First-principles data

When the (10-10) facet of Zn3PtY3Si2 (P-62m) (5.9 Å thick) is calculated with DFT (r2SCAN), the work function Φ is 3.11 eV. When the (100) facet of Pd2Sr2Ba (Cmc21) (4.5 Å thick) is calculated with hybrid DFT (HSE06), the work function Φ is 2.06 eV. When a 2D sheet of TaSn2TiS8 (P2/m) (2L) is calculated with optPBE-vdW (remark: doubtful: the cells may differ in a second way, such as a distortion that only some of them made, so their differences needn't come from the stated change), the work function Φ is 6.03 eV. When the (110) facet of CaSr2 (I4/mmm) (8.7 Å thick) is calculated with r2SCAN+D4, the work function Φ is 2.57 eV. When the (11-20) surface of SrCaAu2Zn2 (P-3m1) (11.3 Å film) is calculated with DFT (r2SCAN), the work function Φ is 3.33 eV. When the (110) facet of Ti8C2N3 (C2/m) (10.2 Å thick) is calculated with DFT (PBEsol), the work function Φ is 3.38 eV. We ran hybrid DFT (HSE06) on the point defect Mo_Se⁰ in a sheet of Mo2SeTe3 (supercell of 36 atoms) (remark: doubtful) and found that its work function Φ is 4.44 eV. We ran DFT (PBEsol) on the (100) surface of HfTiCu3 (P4/nmm) (4.8 Å film) and found that its work function Φ is 4.07 eV. We ran hybrid DFT (HSE06) on the (100) surface of ScRhCu2 (I4/mmm) (5.5 Å film) (remark: doubtful) and found that its work function Φ is 4.07 eV. We ran MS0 on the (110) facet of GaIrFeHf (F-43m) (6.5 Å thick) and found that its work function Φ is 4.55 eV. When a (111) film of Nb (about 11 Å thick) is calculated with hybrid DFT (HSE06), the work function Φ is 4.19 eV. We ran DFT-LDA on the (100) facet of VLiF4 (Cmmm) (9.6 Å thick) and found that its work function Φ is 7.05 eV.